RhBr3 (rhodium bromide) [C2/m], freestanding sheet, 1-layer-thick film by HSE06+BSE → binding energy E_bind of the lowest momentum-direct exciton 1.653 eV, energy of the lowest optically active exciton 1.961 eV
La4H11F [Cm] by HSE06+BSE (remark: doubtful) → binding energy E_bind of the lowest momentum-direct exciton 0.344 eV, n at 589 nm including e–h interaction 2.654